gas-phase reaction BCl2(OtBu) → BCl(OtBu) + Cl by ωB97M-V//PBE0-D3(BJ) (remark: not checked against measurements) → bond dissociation enthalpy at 298 K 502.7 kJ mol⁻¹, ΔGr at 298 K and 1 bar 458 kJ mol⁻¹, ΔGr at 500 K and 1 bar 428 kJ mol⁻¹, ΔGr at 700 K and 1 bar 397 kJ mol⁻¹
scandium trialuminide(211) surface (Pm-3m, No. 221), outer planes as cut: Al2/AlSc/Al2/AlSc at depths of 0.0/0.8/1.7/2.5 Å by r2SCAN+rVV10//rev-vdW-DF2 (remark: not checked against measurements) → surface formation energy (at mid-range chemical potentials) 1.72 J m⁻²
gas-phase dissociative electron attachment e⁻ + Mn(MeCp)(CO)2 → Mn(CO)2⁻ + MeCp by PBE0-D3(BJ)//ωB97X-D3(BJ) (remark: not checked against measurements; a ground state's spin is unsure) → thermochemical threshold at 0 K 2.60 eV
α-cristobalite SiO2(101) with 4.9 single silanols per nm², C atom (in C10H26HfN3; bonded to 3 H and C; one of 5 alike) of the adsorbed product of the step O-Hf(NEt2)3* → O-Hf(NHEt)(NEt2)2* + CH2=CH2 (earlier: Hf(NEt2)4 binds at O-H and loses NEt2 as HNEt2), coverage 0.61 per nm² by PBEsol ΔSCF on r2SCAN+rVV10 geometries (remark: its lab check passed, but had no case like this; the product may have lower forms) → binding energy Eb of the carbon 1s level with respect to the vacuum level of the surface without adsorbates (calibrated to one measured line) 289.88 eV
magnesium-doped wurtzite ZnO (16.7% of cation sites), (0001) film at -1% biaxial strain, one quasi-random Zn40Mg8O48 cell by PBEsol (remark: not checked against measurements) → squared thickness-mode coupling factor k_t² 6.7 %
the aqueous cleavage of the Si-Ge bond of Si(GeH3)(OH)2-GeH3 (a cluster model of SiGe) by acid hydrolysis with H3O⁺, 3 further explicit waters, etchant at 1 mol/L, direct path with no adduct by r2SCAN-D4/SMD//B3LYP-D4 (remark: this method missed its lab check; in ωB97M-V/SMD it lies below a neighboring minimum, so is no barrier from that side; probably too high, as the hydronium must stay beside the bond) → relative Gibbs energy of TS2 (2 H transfers, 25 °C, separated reactants = 0) 82.8 kJ mol⁻¹
substitutional H on an O site in amorphous indium zinc oxide (In/Zn = 1/5), mean over sites by DD-PBE0 (remark: a learned potential made the glass; not checked against measurements) → lowest barrier for a single H hop between metal atoms, charge state +1 1.25 eV
a single Mo adatom on one layer of pseudomorphic Zn on Cu(100) by r2SCAN+rVV10 (remark: this method missed its lab check on metal adatoms; the added element's arrangement is assumed; one such structure, met by chance) → free-atom-referenced adsorption energy once the atom has entered or restructured the surface -3.949 eV